Ni2CoInBi [P3m1] was studied in SevenNet-0 (machine-learned potential) (remark: doubtful: it relaxed to a cell whose proportions differ from the given one's by over 8%), where its elastic constant C44 equals 15.97 GPa, its Poisson's ratio (Hill average) equals 0.395, its longitudinal speed of sound in a polycrystal equals 3.305 km/s, its transverse speed of sound in a polycrystal equals 1.375 km/s and its elastic Debye temperature equals 175.2 K. RuWN₂ [R-3m, no. 166] was studied in PET-OMAD-S (machine-learned potential), where its elastic constant C44 equals 106.5 GPa, its Poisson's ratio (Hill average) equals 0.388, its longitudinal speed of sound in a polycrystal equals 5.794 km/s, its transverse speed of sound in a polycrystal equals 2.475 km/s and its elastic Debye temperature equals 390.4 K. Sn₃SSe₅ [P3m1, no. 156] was studied in SevenNet-0+D3(BJ) (machine-learned potential), where its elastic constant C44 equals 7.42 GPa and its Poisson's ratio (Hill average) equals 0.343. CsGaF4 [I-4m2] was studied in SevenNet-l3i5 (machine-learned potential), where its elastic constant C44 equals 3.16 GPa, its Poisson's ratio (Hill average) equals 0.351, its longitudinal speed of sound in a polycrystal equals 2.297 km/s, its transverse speed of sound in a polycrystal equals 1.100 km/s and its elastic Debye temperature equals 132.0 K. Pb2InVO6 [P4/mmm] was studied in PET-MAD-S 1.6 (machine-learned potential), where its elastic constant C44 equals 19.84 GPa, its Poisson's ratio (Hill average) equals 0.369, its longitudinal speed of sound in a polycrystal equals 5.042 km/s, its transverse speed of sound in a polycrystal equals 2.300 km/s and its elastic Debye temperature equals 328.0 K. Within MACE-MPA-0 (machine-learned potential), HgMnS₂ [P3m1, no. 156] (remark: not the ground state) is found to have an elastic constant C44 of 11.36 GPa. Within MACE-MPA-0 (machine-learned potential), CuAlCr₂S₆ [R3, no. 146] is found to have an elastic constant C44 of 5.79 GPa. Au₂PbSnO₄ [P-3m1, no. 164] was studied in MACE-MPA-0 (machine-learned potential), where its elastic constant C44 equals 17.09 GPa. Hg₅Zn₃SSe₇ [R3m, no. 160] was studied in Stillinger-Weber (force field), where its elastic constant C44 equals 18.39 GPa. Within MACE-MPA-0 (machine-learned potential), In₂GaAlSe₆ [P-6m2, no. 187] is found to have an elastic constant C44 of 22.46 GPa. Within Stillinger-Weber (force field), CdZnS₂ [R3m, no. 160] is found to have an elastic constant C44 of 32.27 GPa, a Poisson's ratio (Hill average) of 0.291, a longitudinal speed of sound in a polycrystal of 5.365 km/s, a transverse speed of sound in a polycrystal of 2.913 km/s and an elastic Debye temperature of 344.6 K. Within EAM (force field), PtNi₂Cu₄ [R3m, no. 160] is found to have an elastic constant C44 of 47.54 GPa.